Calculated properties

CsCd<sub>4</sub>As<sub>3</sub> [No. 123], elements: metals / r²SCAN+rVV10 / energy of the cheapest swap of two unlike atoms: 2.00 eV
ZrTiNb<sub>2</sub>N<sub>5</sub> [No. 8] / r2SCAN / volume: 11.4 Å³/atom